DFT results

| Crystal | System | Functional | Remark | Change in E$_{vac}$(positive polar face) − E$_{vac}$(negative polar face) due to doping [eV] |
|---|---|---|---|---|
| free-standing HfO$_2$ slab (parent phase: polar orthorhombic Pca21, orientation: (001), cation layers: 6) | polar axis c, 1×2 cell, with 2 × (OH⁻ added on the positive face and H⁺ added on the negative face), doped with 1 La for Hf and 1 interstitial H per 52 Å² cell, dopants in the middle layers | r2SCAN+rVV10 | not checked against measurements; sensitive to the arrangement of H; its sign can depend on which middle layer the dopants took | -1.16 |
| free-standing Hf$_{0.5}$Zr$_{0.5}$O$_2$ slab (parent phase: polar orthorhombic Pca21, orientation: (001), cation layers: 6) | polar axis c, Hf and Zr in alternate planes, 1×2 cell, with 2 × (OH⁻ added on the positive face and H⁺ added on the negative face), doped with 1 Ge for Hf per 53 Å² cell, dopants in the middle layers | PBEsol on r2SCAN+rVV10 geometries | not checked against measurements; sensitive to the arrangement of H; its sign can depend on which middle layer the dopants took | 0.44 |
| free-standing HfO$_2$ slab (parent phase: polar orthorhombic Pca21, orientation: (001), cation layers: 6) | P ∥ c, 1×2 supercell of area 52 Å², 2 OH⁻/H⁺ adsorbate pairs on the +/− polar faces, 2 Dy on Hf sites plus 1 V_O, dopants in the first cation layer at the + face | r2SCAN+rVV10 | not checked against measurements; includes a lasting rearrangement of the host; sensitive to the arrangement of H | 0.08 |
| free-standing HfO$_2$ slab (parent phase: polar orthorhombic Pca21, orientation: (001), cation layers: 6) | polar c axis, 1×2 cell, 2 OH⁻ on the P+ face and 2 H⁺ on the P− face, 2 Sm_Hf + 1 V_O per 52 Å² cell, Sm in the outermost cation layer of the P− face | r2SCAN on r2SCAN+rVV10 geometries | not checked against measurements; sensitive to the arrangement of H | 0.27 |
| free-standing HfO$_2$ slab (parent phase: polar orthorhombic Pca21, orientation: (001), cation layers: 6) | polar c axis, 1×2 cell, 2 OH⁻ on the P+ face and 2 H⁺ on the P− face, 2 Nd_Hf + 1 V_O per 52 Å² cell, Nd in the outermost cation layer of the P− face | r2SCAN on r2SCAN+rVV10 geometries | not checked against measurements; sensitive to the arrangement of H | 0.29 |
| free-standing ZrO$_2$ slab (parent phase: polar orthorhombic Pca21, orientation: (001), cation layers: 6) | polar c axis, 1×2 cell, 2 OH⁻ on the P+ face and 2 H⁺ on the P− face, 2 Al_Zr + 1 V_O per 53 Å² cell, Al in the outermost cation layer of the P− face | PBEsol on r2SCAN+rVV10 geometries | not checked against measurements; includes a lasting rearrangement of the host; sensitive to the arrangement of H | -0.98 |
| a free-standing (001) film of 6 cation layers cut from polar orthorhombic (Pca21) Hf0.5Zr0.5O2 | polar axis c, Hf and Zr in alternate planes, 1×2 cell, with 2 × (OH⁻ added on the positive face and H⁺ added on the negative face), doped with 1 Si for Hf per 53 Å² cell, dopants in the outermost cation layer at the polarization's positive face | PBEsol on r2SCAN+rVV10 geometries | not checked against measurements; sensitive to the arrangement of H | -0.14 |
| free-standing HfO$_2$ slab (parent phase: polar orthorhombic Pca21, orientation: (001), cation layers: 6) | c as the polar axis, per 1×2 cell of area 52 Å²: 2 In replacing Hf in the innermost layers, 1 O missing, negative surface decorated with 2 H⁺ and positive surface with as many OH⁻ | LDA on r2SCAN+rVV10 geometries | not checked against measurements; sensitive to the arrangement of H; its sign can depend on which middle layer the dopants took | -1.37 |
| free-standing HfO$_2$ slab (parent phase: polar orthorhombic Pca21, orientation: (001), cation layers: 6) | polar axis c, 1×2 cell, with 2 × (OH⁻ added on the positive face and H⁺ added on the negative face), doped with 1 Ta for Hf and 1 N for O per 52 Å² cell, dopants in the outermost cation layer at the polarization's negative face | r2SCAN on r2SCAN+rVV10 geometries | not checked against measurements; includes a lasting rearrangement of the host; sensitive to the arrangement of H | -1.51 |
| a free-standing (001) film of 6 cation layers cut from polar orthorhombic (Pca21) HfO2 | polar axis c, 1×2 cell, with 2 × (OH⁻ added on the positive face and H⁺ added on the negative face), doped with 2 Al for Hf and 1 O vacancy per 52 Å² cell, dopants in the middle layers | r2SCAN on r2SCAN+rVV10 geometries | not checked against measurements; the doped film is only metastable; sensitive to the arrangement of H; its sign can depend on which middle layer the dopants took | -0.41 |
| free-standing HfO$_2$ slab (parent phase: polar orthorhombic Pca21, orientation: (001), cation layers: 6) | polar axis [001], (1×2) slab, 2 OH⁻/H⁺ adsorbed on the positive/negative faces and 1 Hf-site Ce per 52 Å² cell, dopants in the first cation layer of the positively polarized face | r2SCAN on r2SCAN+rVV10 geometries | not checked against measurements; sensitive to the arrangement of H | 0.02 |
| free-standing Hf$_{0.5}$Zr$_{0.5}$O$_2$ slab (parent phase: polar orthorhombic Pca21, orientation: (001), cation layers: 6) | polar axis c, Hf and Zr in alternate planes, 1×2 cell, with 2 × (OH⁻ added on the positive face and H⁺ added on the negative face), doped with 2 Gd for Hf and 1 O vacancy per 53 Å² cell, dopants in the outermost cation layer at the polarization's positive face | PBEsol on r2SCAN+rVV10 geometries | not checked against measurements; includes a lasting rearrangement of the host; sensitive to the arrangement of H | 0.00 |
| free-standing HfO$_2$ slab (parent phase: polar orthorhombic Pca21, orientation: (001), cation layers: 6) | polar axis c, 1×2 cell, with 2 × (OH⁻ added on the positive face and H⁺ added on the negative face), doped with 1 Y for Hf and 1 interstitial H per 52 Å² cell, dopants in the outermost cation layer at the polarization's negative face | r2SCAN on r2SCAN+rVV10 geometries | not checked against measurements; sensitive to the arrangement of H | 0.17 |